(0001) surface of wurtzite CoO bearing 5.7 bridging OH groups per square nanometre, representing cobalt native oxide, reaction [C6H6N]* + Hf(NMe2)4 → NMe2* + [C6H6N]Hf(NMe2)3 (Hf(NMe2)4 = tetrakis(dimethylamido)hafnium) at a full inhibitor layer of aniline (bound by aniline + OH* → C6H6N* + H2O; 3.6 per nm²), less one molecule per cell,, 1.40 nm² surface unit cell | r2SCAN+rVV10 (remark: not checked against measurements) | overall reaction energy, separated reactants to separated products 0.14 eV
CH3OH* → CH3O* + H* step on the Ni-terminated δ-Ni2Si(100) slab (axes b < a < c) | r2SCAN+rVV10//rev-vdW-DF2 (remark: not checked against measurements) | reaction energy at infinite separation of the adsorbed species -0.32 eV